Calculated properties

| formula | symmetry | method | result |
|---|---|---|---|
| LaCu<sub>2</sub>Al<sub>10</sub> | Fmmm, #69 | r2SCAN meta-GGA | plasma energy ħω_p 5.99 eV; root-mean-square Fermi velocity 7.76 ×10⁵ m/s; ρλ 11.6 ×10⁻¹⁶ Ω m²; minimum plasma frequency 4.63 eV; largest principal plasma frequency 7.13 eV; resistivity–mean free path product along the best axis 8.64 ×10⁻¹⁶ Ω m² |
| CaCuGe | P6<sub>3</sub>/mmc, #194 | r2SCAN meta-GGA | plasma energy ħω_p 4.94 eV; root-mean-square Fermi velocity 6.42 ×10⁵ m/s; ρλ 14.0 ×10⁻¹⁶ Ω m²; minimum plasma frequency 3.50 eV; largest principal plasma frequency 5.52 eV; resistivity–mean free path product along the best axis 12.2 ×10⁻¹⁶ Ω m² |
| Y4Al | I4/m | r2SCAN meta-GGA | plasma energy ħω_p 1.96 eV; root-mean-square Fermi velocity 2.39 ×10⁵ m/s; ρλ 32.8 ×10⁻¹⁶ Ω m²; minimum plasma frequency 1.64 eV; largest principal plasma frequency 2.48 eV; resistivity–mean free path product along the best axis 21.0 ×10⁻¹⁶ Ω m² |
| Ta<sub>6</sub>W<sub>2</sub>Mo | C2/m, #12 | r2SCAN meta-GGA | plasma energy ħω_p 6.19 eV; root-mean-square Fermi velocity 5.47 ×10⁵ m/s; ρλ 7.48 ×10⁻¹⁶ Ω m²; minimum plasma frequency 5.30 eV; largest principal plasma frequency 7.26 eV; resistivity–mean free path product along the best axis 5.31 ×10⁻¹⁶ Ω m² |
| Au<sub>3</sub>Cd<sub>5</sub> | I4/mcm, #140 | r2SCAN meta-GGA | plasma energy ħω_p 5.17 eV; root-mean-square Fermi velocity 11.7 ×10⁵ m/s; ρλ 23.0 ×10⁻¹⁶ Ω m²; minimum plasma frequency 5.15 eV; largest principal plasma frequency 5.19 eV; resistivity–mean free path product along the best axis 21.3 ×10⁻¹⁶ Ω m² |
| SrFeIrAs<sub>2</sub> | I-4m2, #119 | r2SCAN meta-GGA | plasma energy ħω_p 1.91 eV; root-mean-square Fermi velocity 2.14 ×10⁵ m/s; ρλ 32.9 ×10⁻¹⁶ Ω m²; minimum plasma frequency 1.82 eV; largest principal plasma frequency 2.07 eV; resistivity–mean free path product along the best axis 30.0 ×10⁻¹⁶ Ω m² |
| La5Zn2Sn5 | C2/m | r2SCAN meta-GGA | plasma energy ħω_p 1.85 eV; root-mean-square Fermi velocity 2.75 ×10⁵ m/s; ρλ 42.1 ×10⁻¹⁶ Ω m²; minimum plasma frequency 1.73 eV; largest principal plasma frequency 1.93 eV; resistivity–mean free path product along the best axis 39.6 ×10⁻¹⁶ Ω m² |
| LaAgSn | P6<sub>3</sub>mc, #186 | r2SCAN meta-GGA | plasma energy ħω_p 1.00 eV; root-mean-square Fermi velocity 3.47 ×10⁵ m/s; ρλ 213 ×10⁻¹⁶ Ω m²; minimum plasma frequency 0.64 eV; largest principal plasma frequency 1.14 eV; resistivity–mean free path product along the best axis 176 ×10⁻¹⁶ Ω m² |
| CaYNi<sub>4</sub> | F-43m, #216 | r2SCAN meta-GGA | plasma energy ħω_p 3.58 eV; root-mean-square Fermi velocity 2.71 ×10⁵ m/s; ρλ 11.4 ×10⁻¹⁶ Ω m²; degree of spin polarization of the current -12 % |
| HfCuGaGe | P4/nmm, #129 | r2SCAN meta-GGA | plasma energy ħω_p 5.52 eV; root-mean-square Fermi velocity 6.66 ×10⁵ m/s; ρλ 11.2 ×10⁻¹⁶ Ω m²; minimum plasma frequency 5.14 eV; largest principal plasma frequency 5.70 eV; resistivity–mean free path product along the best axis 10.6 ×10⁻¹⁶ Ω m² |
| Ba<sub>2</sub>GeSi<sub>2</sub> | C2/m, #12 | r2SCAN meta-GGA | plasma energy ħω_p 2.78 eV; root-mean-square Fermi velocity 4.74 ×10⁵ m/s; ρλ 32.6 ×10⁻¹⁶ Ω m²; minimum plasma frequency 1.83 eV; largest principal plasma frequency 3.84 eV; resistivity–mean free path product along the best axis 19.0 ×10⁻¹⁶ Ω m² |
| Ba<sub>2</sub>BiMgO<sub>6</sub> | Fm-3m, #225 | r2SCAN meta-GGA | plasma energy ħω_p 1.47 eV; root-mean-square Fermi velocity 1.39 ×10⁵ m/s; ρλ 36.0 ×10⁻¹⁶ Ω m²; degree of spin polarization of the current -100 % |